Computed values

1. amorphous 3:1:2 indium-gallium-zinc oxide, In atom (bonded to 6 O; to 5 O without the defect; 2.70 Å from the defect) at interstitial H (charge -1; as a hydroxyl; nearest metals Ga at 2.6 Å, In at 2.7 Å, In at 2.7 Å, Zn at 2.8 Å and Zn at 2.8 Å): r²SCAN (remark: not checked against measurements; a learned potential made the glass; metals trap two of the electrons, and in HSE06 such forms are almost never as stable as charge +1; includes a lasting rearrangement of the glass; without the cell's charged background, about 0.2 eV higher per unit of positive charge; with the core hole its sign may differ) initial-state contribution to the In 1s binding energy shift from the average over In atoms in the defect-free film -0.24 eV, initial-state In 1s core-level binding energy shift relative to the same atom in the defect-free structure -0.39 eV
2. CoCl2(10-14) with one added CoCl2 unit, reaction Co(PEt3)2* + 2 Cl* → CoCl2(PEt3)2(g) at the added Co atom (originally bonded to 4 Cl), 1.49 nm² cell: ωB97M-V//r²SCAN+rVV10 (remark: not checked against measurements; another spin state is close in energy) E_des of the etch product 2.16 eV
3. Al3O3N (amorphous), reaction Al-N + NH3 → Al-NH2 + H-N of one molecule with one Al-N bond, at one 1.92 Å bond picked as typical, with the attacked Al bonded to 2 O and 2 N, and the leaving N to 4 Al at angles of 100°, 101° and 113° to the bond: r²SCAN on r²SCAN+rVV10 geometries (remark: barely checked against measurements; a learned potential made the glass; other bonds change too; probably about 0.2 eV too low, to judge by coupled cluster on molecules; the search is unsure in glasses with a metal; includes a lasting rearrangement of the glass) ΔE‡ (relative to the separated gas molecule and glass) 3.71 eV
4. amorphous SiO2 on amorphous InGaZnO4 (model 2), O vacancy (charge 0; 2.9 Å into the amorphous SiO2 from the interface; nearest its centre are O at 2.6 Å, O at 2.6 Å and O at 2.7 Å) in a stack: PBEsol on HSE06 geometries (remark: atoms' shifts narrowly missed their lab check; one small model of the interface; includes a wider rearrangement of the stack; atoms move off their sites; the carrier is trapped on other atoms nearby) defect-induced initial-state ΔEB(Si 2p) for one atom at a distance of 3.0 Å from the defect center -0.27 eV, defect-induced initial-state ΔEB(O 1s) for one atom at a distance of 3.0 Å from the defect center 0.15 eV, initial-state O 1s BE shift due to the defect for the atom with the lower of 2 distinct values 3.1 Å from its center -0.39 eV, change in O 1s binding energy on introducing the defect (initial-state model, single atom, higher in value of 2 kinds of site 3.1 Å from the defect centre) 0.11 eV, defect-induced initial-state ΔEB(O 1s) for one atom at a distance of 3.3 Å from the defect center -0.15 eV, defect-induced initial-state ΔEB(Si 2p) for one atom at a distance of 3.3 Å from the defect center -0.49 eV
5. β-Si3N4 (space group P63/m), Pt on Si's site, charge -2, atom: N with 2 Si at 1.67 to 1.69 Å and 1 Pt at 2.01 Å, 2.0 Å from the defect: r²SCAN (remark: the ground state's spin is unsure) net Bader charge on N in the ground state -1.90 e, Bader charge difference Δq of N (defective minus pristine crystal) 0.41 e
6. NiSi (space group Pnma, orthorhombic), substitutional arsenic on the silicon site, MnP type structure, 96-site supercell: r²SCAN (remark: not checked against measurements) energy gain over As substituting on the Ni sublattice, Si-rich chemical-potential limit 2.45 eV, site preference energy relative to interstitial As, in the Si-rich limit 3.16 eV
7. Al(C2H5)I2 on Al/Cu-terminated θ-CuAl2(101): RPBE//rev-vdW-DF2 (remark: the same calculation in rev-vdW-DF2 missed its lab check on binding energies; some starts fell apart, so it may be short-lived) harmonic Gibbs free energy of adsorption at 10 Pa and 200 °C 0.59 eV, harmonic Gibbs free energy of adsorption at 10 Pa and 300 °C 0.86 eV, harmonic Gibbs free energy of adsorption at 10 Pa and 400 °C 1.13 eV
8. amorphous InGaO_x (In/Ga = 1/1), O atom (bonded to 4 In; 3.61 Å from the defect) at an O vacancy with one H 4.3 Å away (charge -1; as H on metal; the missing O was bonded to 1 In and 2 Ga; the metals nearest to the vacant site are Ga at 1.6 Å, Ga at 1.7 Å, In at 1.8 Å, Ga at 2.7 Å and Ga at 4.2 Å): HSE06 on r²SCAN geometries (remark: such values missed their lab check; a learned potential made the glass; metals trap two of the electrons, and in HSE06 such forms are almost never as stable as charge +1) C_Q (e²qQ/h) of ¹⁷O -1.05 MHz
9. α-cristobalite SiO2(101) with 4.9 single silanols per nm², band of the antisymmetric C-H stretch of CH2 bonded to two C (mixed with the C-H stretch of CH bonded to two C and Ir; 3 modes per cell) at the reacting site after the step O-H* + Ir(EtCp)(cod) → O-Ir(cod)* + EtCpH (cod = 1,5-cyclooctadiene), 1.6 nm² cell: r²SCAN+rVV10 (remark: the product may have lower forms) ⟨d⟩ of the stretching bonds 1.094 Å, Cartesian interatomic force constant along the bond 29.5 eV/Å², assigned motion's contribution to the vibrational band 76 %
10. Si (space group Fd-3m, cubic), Pd interstitial at the 90° Shockley partial dislocation, Burgers vector 1/6⟨112⟩, line along ⟨110⟩, glide plane (111), core structure: glide set, with the double-period reconstruction, one defect per 15.4 Å of line: r²SCAN (remark: this method missed its lab check) defect–dislocation interaction energy at defect charge q = 0, with attraction counted as positive 0.81 eV
11. 2H-WS2, substitutional titanium on the tungsten site, net spin 0 μB at charge 0 and 1 μB at charge -1: HISS generalized coordinate change ΔQ, charge states 0/-1 0.42 amu^½ Å, maximum atomic displacement between charge states 0 and -1 0.01 Å
12. 2×1-reconstructed Si0.5Ge0.5(100) surface, one F per dimer atom, etch step (*GeF)(*Si)2SiF + F(g) → (*Si)2SiF2 + *GeF• (F• breaking the Si-Ge dimer bond, from the Si side), at a site where one Si atom starts bonded to F at 1.59, Si at 2.35, Si at 2.36, Ge at 2.47 Å, 1.22 nm² cell: RPBE//r²SCAN+rVV10 (remark: not checked against measurements; one random arrangement of the alloy) reaction energy relative to the separated reactants -3.98 eV